Computed values

Crystal & Symmetry & System & Functional & Remark & Result \\
\hline
Hf$_{5}$Rh$_{4}$Cu & P4/mmm & - & r2SCAN & - & density of states within about 0.4 eV of the Fermi level 0.745 states/eV per atom \\
Sc$_{3}$InO$_{2}$ & Pmmn & neutral scandium self-interstitial ($\mathrm{Sc_{i}}$), 24-atom cell & PBEsol & - & density of states within about 0.4 eV of the Fermi level 0.586 states/eV per atom \\
CdSnAsSb & R3m & Zn substituting for Cd, 1 in 7 & LDA & - & density of states within about 0.4 eV of the Fermi level 0.122 states/eV per atom \\
L12 Pt$_{3}$Pb & Pm$\bar{3}$m & - & r2SCAN & - & density of states within about 0.4 eV of the Fermi level 0.316 states/eV per atom; shear modulus (Hill average) 48.28 GPa; Young's modulus (Hill average) 133.7 GPa; elastic constant C11 239.7 GPa; elastic constant C12 168.4 GPa; elastic constant C44 59.18 GPa \\
NbTi$_{5}$C$_{6}$ & P2/m & - & PBEsol & - & density of states within about 0.4 eV of the Fermi level 0.224 states/eV per atom \\
ScFeZn4 & F-43m & - & MN15-L & - & density of states within about 0.4 eV of the Fermi level 0.444 states/eV per atom; spin polarisation near the Fermi level -64.43 %; largest spin moment on one atom 2.918 μB \\
ScAuAl & P$\bar{6}$2c & neutral aluminum vacancy ($\mathrm{V_{Al}}$), 36-atom cell & r2SCAN & - & density of states within about 0.4 eV of the Fermi level 0.438 states/eV per atom \\
PuSb$_{2}$(110) surface & Cmce & 8.6 Å film & optPBE-vdW & - & density of states within about 0.4 eV of the Fermi level 2.242 states/eV per atom; spin polarisation near the Fermi level 85.40 %; largest spin moment on one atom 5.270 μB \\
HfTiTa2Se8 & P-1 & - & mBEEF & - & density of states within about 0.4 eV of the Fermi level 0.419 states/eV per atom \\
Ca3WN3 & P63/m & - & r2SCAN+rVV10 & - & density of states within about 0.4 eV of the Fermi level 0.352 states/eV per atom \\
NbFe & Pm$\bar{3}$m & - & mBEEF & - & density of states within about 0.4 eV of the Fermi level 0.826 states/eV per atom; spin polarisation near the Fermi level 40.69 %; largest spin moment on one atom 1.818 μB \\
CaAg2In5 & Immm & Zn substituting for Ag, 1 in 6 & vdW-DF-cx & - & density of states within about 0.4 eV of the Fermi level 0.326 states/eV per atom \\
TaMoN & P4/nmm & La substituting for Ta, 1 in 8 & r2SCAN & - & density of states within about 0.4 eV of the Fermi level 0.261 states/eV per atom \\
L12 TaCo$_{3}$ & - & molybdenum incorporated on the tantalum sublattice ($\mathrm{Mo_{Ta}}$), 1 in 8 & HSE06 & - & density of states within about 0.4 eV of the Fermi level 0.433 states/eV per atom \\
Zr3MoRh2 & P4/mmm & Ti substituting for Zr (14-fold site), 1 in 12 & LDA & - & density of states within about 0.4 eV of the Fermi level 0.713 states/eV per atom \\
MnCr2TeO8 & Cmmm & neutral Te-on-Cr antisite, 24-atom cell & optB88-vdW & not the ground state & density of states within about 0.4 eV of the Fermi level 0.301 states/eV per atom; spin polarisation near the Fermi level 42.00 %; net spin moment of the cell 12.2 μB; largest spin moment on one atom 2.534 μB \\
SrCaIr$_{2}$Si$_{2}$ & P4mm & - & HISS & - & density of states within about 0.4 eV of the Fermi level 0.378 states/eV per atom \\
Ni$_{4}$AuIn & F$\bar{4}$3m & neutral nickel-on-indium antisite ($\mathrm{Ni_{In}}$), 24-atom cell & r2SCAN & not the ground state; doubtful & density of states within about 0.4 eV of the Fermi level 1.147 states/eV per atom \\
Ca$_{4}$Rh$_{4}$In$_{15}$Sn & Amm2 & - & HSE06 & - & density of states within about 0.4 eV of the Fermi level 0.187 states/eV per atom \\
IrCoZn$_{6}$ & Pmm2 & neutral zinc vacancy ($\mathrm{V_{Zn}}$) (site 1 of 4), 32-atom cell & r2SCAN & - & density of states within about 0.4 eV of the Fermi level 0.417 states/eV per atom \\
TaCr$_{2}$ & Fd$\bar{3}$m & manganese incorporated on the chromium sublattice ($\mathrm{Mn_{Cr}}$), 1 in 16 & rMS-RPBEl & - & density of states within about 0.4 eV of the Fermi level 1.041 states/eV per atom \\
Sc3SiS2 & C2/m & Ti substituting for Sc (site 1 of 2), 1 in 15 & PBEsol & - & density of states within about 0.4 eV of the Fermi level 0.365 states/eV per atom \\
SrZn$_{3}$Ga & I4mm & neutral zinc vacancy ($\mathrm{V_{Zn}}$) (5-fold site), 25-atom cell & PBEsol & - & density of states within about 0.4 eV of the Fermi level 0.459 states/eV per atom \\
Mg$_{2}$Ir$_{2}$Si & P4/mbm & neutral magnesium vacancy ($\mathrm{V_{Mg}}$), 40-atom cell & optPBE-vdW & - & density of states within about 0.4 eV of the Fermi level 0.370 states/eV per atom \\